Computed values

Calculations on InPt2Sr2 (C2/c) with HSE06 yield a DOS within ~0.2 eV of EF of 0.297 states/eV per atom.

With r2SCAN, we obtain for the (010) InSbTe4 surface (C2/m) (d_slab = 6.5 Å) an E_vac − E_CBM of 4.76 eV.

Calculations on neutral O_{i} in CoTiSr4O8 (Cmmm) (relative to the pure elements, supercell of 28 atoms) with r²SCAN+rVV10 (remark: doubtful: it includes the strain energy of another functional's geometry) yield a defect formation enthalpy ΔHf of 0.64 eV.

With PBEsol+D3(BJ), we obtain for the (110) antifluorite lithium sulfide surface (Fm-3m) (d_slab = 22.1 Å) a surface energy of 0.91 J/m².

With r²SCAN+D3(BJ), we obtain for the (110) Mo8Nb surface (I4/mmm) (d_slab = 20.0 Å) a surface energy of 3.59 J/m².

Calculations on Ga22Li2Ge3 (P1) (pair in the far arrangement) with PBEsol yield a shortest Li···Li pair distance d_min of 5.215 Å.

With r2SCAN, we obtain for the (110) W2NbGe2Si4 surface (I4mm) (d_slab = 6.9 Å) a DOS within ~0.2 eV of EF of 0.628 states/eV per atom.

With PBEsol, we obtain for ordered CuAl0.5Ga0.5O2 (Imm2) (remark: doubtful: two programs disagree under PBEsol) a hole conductivity effective mass (directional harmonic mean) of 2.208 m0.